Computed values

A zinc-on-gold substitution (6-fold site) in Au₇InSn₂Sb₂ (Fmmm) (1 in every 14 substituted) was studied in SevenNet-0 (machine-learned potential), where its substitutional energy equals 0.17 eV.
Fe3RuCo2Ni2 (Fmm2) was studied in RPA@PBEsol (remark: doubtful: it includes the strain energy of another functional's geometry), where its energy relative to the composition-weighted average of Ru₂CoNi and Fe₂CoNi in their Pmmm forms equals 30.74 meV/atom.
Within DFT-LDA, PtSnMoS₆ (P312) is found to have a calculated direct band gap of 0.401 eV.
CrNi₅Cu₂ (I4/mmm) was studied in r2SCAN meta-GGA, where its density of states within about 0.4 eV of the Fermi energy equals 0.917 states/eV per atom, its spin polarisation of the electronic states near the Fermi level equals -5.27 % and its highest spin moment of any atom equals 2.393 μB.
Within HSEsol, TiNb₂Ru₃ (P3̄m1) is found to have a density of states within about 0.2 eV of the Fermi energy of 0.880 states/eV per atom.
A neutral vacancy on the bromine sublattice (site 2 of 2) in Fr₄AuBr₃ (Cmmm) (32-atom host supercell, chemical potentials taken from the elemental phases) was studied in HSE06 hybrid DFT, where its ΔE_f equals 4.07 eV.
A neutral Pb-on-U antisite in AuCu3-type UPb3 (Pm-3m) (32-atom cell, U-rich) was studied in BLYP (remark: not the ground state; doubtful: it includes the strain energy of another functional's geometry), where its ΔE_f equals -0.38 eV.
Sn3SiO8 (P3m1) was studied in r2SCAN meta-GGA, where its enthalpy of formation equals -1.72 eV atom⁻¹.